{"compound": "Ba2Ga3Si2", "space_group": "C2/m", "method": "r2SCAN meta-GGA", "colour CIELAB (L*)": 76, "colour CIELAB (a*)": 0.00, "colour CIELAB (b*)": -4, "colour CIELAB (C*)": 4}